reaction Ru(EtCp)(dmpd)* → Ru(cyclo[C(CHCH3)CHCHCHCH])(dmpd)* + H* on Ru(0001) precovered with 7.5 NH per nm², 1.59 nm² cell, dmpd: 2,4-dimethylpentadienyl by rev-vdW-DF2 (remark: this method missed its lab check on clean surfaces' barriers) -> reaction barrier measured from the adsorbed reactant 0.85 eV
reaction MoO(PhEt)* → MoO* + PhEt* on Mo(111), PhEt: ethylbenzene by optB88-vdW//rev-vdW-DF2 (remark: the same calculation in rev-vdW-DF2 missed its lab check) -> reaction barrier measured from the adsorbed reactant 0.72 eV